First-principles data

formula, space group, functional, remark, net spin moment [Bohr magnetons per atom]
AlWSi, P3₂12, r²SCAN, -, 0.00
RhLa₈Ge₅, I-4, r²SCAN, the magnetic order is undecided, 0.04
GdZnSbO, P4/nmm, r²SCAN, -, 0.00
chalcopyrite BeSiAs₂, -, r²SCAN, -, 0.00
Ta4Co4Si7, I4/mmm, r²SCAN, the magnetic order is undecided, 0.00
SrIn, Pm-3m, r²SCAN, -, 0.00
Sc₂SrTe₄, Pnma, r²SCAN, -, 0.00
IrZrGe, Pnma, r²SCAN, -, 0.00
iron disilicide, Cmce, r²SCAN, -, 0.00
Zr₆ScN₈, Fm-3m, r²SCAN, -, 0.00
Sc₂Si, Pnma, r²SCAN, -, 0.00
VLaN₃, P1, r²SCAN, -, 0.00
indium(III) phosphate, P6₂22, r²SCAN, -, 0.00
AgCaSi₂, P2₁/m, r²SCAN, -, 0.00
zinc-blende Ge₀.₅Si₀.₅, -, r²SCAN, -, 0.00
BiTe, P-3m1, DFT-LDA, -, 0.00